Calculated properties

PET-OMat-S (machine-learned potential) gives a neutral vacancy on the P sublattice (V$_\text{P}$) in In$_2$NP (R3m) (supercell size: 28 atoms, reference: pure elements) a formation enthalpy of 0.28 eV.

HSE06@PBE predicts that an isolated sheet of ordered Mg$_{0.5}$Zn$_{0.5}$Cl$_2$ (P2/m) (thickness 1 layer) has a theoretical E$_{gap}$ of 6.06 eV.